- Ni3Sn4 (space group C2/m, no. 12), J ∥ [010] on (101), single crystal, Fuchs-Sondheimer-type diffuse surfaces with p = 0: r2SCAN + a Boltzmann size-effect model (remark: not checked against measurements; its bulk resistivity comes from a calculation that missed its lab check) resistivity of a 5 nm wide square wire at 295 K 27.5 μΩ cm, resistivity of a 10 nm wide square wire at 295 K 18.2 μΩ cm, resistivity of a 20 nm wide square wire at 295 K 13.5 μΩ cm